First-principles data

Calculations on an isolated pair of neutral Kr and Sr atoms (lowest electronic state found, head-on collision, by centre-of-mass energy) with scalar-relativistic Hartree-Fock (remark: not checked against measurements) yield a minimum interatomic separation R_min in a collision at 1000 eV of 0.630 Å and a minimum interatomic separation R_min in a collision at 3000 eV of 0.4472 Å.
Calculations on a free pair of neutral rhodium and osmium atoms (lowest-energy electronic solution found, head-on encounter, energy as E_CM) with scalar-relativistic MP2 (remark: not checked against measurements; lacks spin-orbit coupling, which matters here; far from CCSD(T), as second order isn't enough) yield a minimum interatomic separation R_min in a collision at 1 eV of 1.696 Å, a minimum interatomic separation R_min in a collision at 3 eV of 1.649 Å and a minimum interatomic separation R_min in a collision at 10 eV of 1.539 Å.